Calculations on ScGe3N5 (P21/m) (no spin) with r2SCAN meta-GGA yield a heat of formation of -0.55 eV atom⁻¹.

With r2SCAN meta-GGA, we obtain for ErMnSi (P4/nmm) a cell volume per atom of 18.7 Å^3/atom.

With r²SCAN+U, we obtain for V25O32 (P1) a mass per unit volume of 4.98 g/cm³ and an energy above the convex hull of competing phases of 11 meV per atom.

With r2SCAN meta-GGA, we obtain for Ba2PF (Cmcm) a cell volume per atom of 30.1 Å^3/atom.